{"formula": "wurtzite gallium(III) nitride", "case": "F(i), q = +1", "xc": "r2SCAN", "remark": "its structure depends on the supercell's size", "d(F–N) to the closest N atom [angstrom]": 1.53, "d(F–Ga) to the closest Ga atom [angstrom]": 1.92, "fluorine–gallium separation for the 2nd to 3rd closest neighbouring gallium atoms [angstrom]": 2.43, "fluorine–nitrogen separation for the 2nd to 3rd closest neighbouring nitrogen atoms [angstrom]": 2.54}